Calculated properties

1. VInSbF6 in #143: optB88-vdW+U net magnetic moment 0.33 μB/atom
2. Mg2Hg2ZnS5 in #160, -1.5% equibiaxial strain in (11-20): MACE-MPA-0 (machine-learned potential) volume 23.8 Å³/atom
3. Sr2Au in #139: GGA-PBEsol volume 34.2 Å³/atom
4. Cs3RbPd2H8 in #81: HSE calculated band gap 4.22 eV
5. B1 ZnO: rVV10 highest zone-centre vibration of the computed cell 454.3 cm⁻¹
6. Sr2ZnO2Br2 in #12: r²SCAN+D3(BJ)-ATM static dielectric constant 10.3
7. 2H-YCuO2 in #194: GGA-PBEsol formation energy -2.41 eV/atom
8. brannerite-type MnV2O6: LDA (remark: doubtful: it includes the strain energy of another functional's geometry) formation energy -2.38 eV/atom; vs experimental value: formation enthalpy -477.9 kcal/mol (298 K, calorimetry)